Calculated properties

Q: What does RPBE give for Mn segregated at the Σ3 (111)[1-10] symmetric tilt grain boundary in fcc Rh (0.75 nm² per solute atom) (remark: the same calculation in r2SCAN missed its lab check)?
A: The segregation energy from a substitutional site in bulk Rh (negative if bound) (most stable site) is -0.06 eV.